First-principles data

r²SCAN gives Ga8Ge [C2/m] a density of states N(E) averaged over approximately E_F ± 0.4 eV of 0.360 states/eV per atom.
r²SCAN predicts that Sn on the In site in MgAuIn [F-43m] (substituted fraction x = 1/16) (remark: doubtful) has a substitution energy of -0.1 eV.
HSE06 predicts that a film, in (100) orientation, of HfZrTa2Si2 (approximately 8 Å thick, with V on the outermost Ta sites) has a calculated energy band gap of 0.0 eV.
r²SCAN predicts that K2SrZn2Se3S [Cm] (remark: doubtful: the cell and its end members may not have kept one structure) has an alloy formation enthalpy from the C2/m parent compounds K2SrZn2S4 and K2SrZn2Se4 of 8.408 meV/atom.
r²SCAN gives a neutral La-on-Y antisite (site 4 of 5) in LaY14Zr [P4/mmm] (32 atoms/cell) a mean radial displacement of the defect's first coordination shell (positive outward) of 0.012 angstrom and a maximum change in position of a host atom of 0.024 angstrom.
r2SCAN+D4 predicts that a neutral vacant Zn site in Mg3ZnGa4 [P-1] (32 atoms/cell) has a density of states N(E) averaged over approximately E_F ± 0.4 eV of 0.327 states/eV per atom.
HSE12s gives La2AlGa [Cmcm] a bulk modulus K of 57 GPa.
TASK gives the (100) facet of Ca2Al3 [Fdd2] (film thickness 5.1 Å) a WF of 2.2 eV.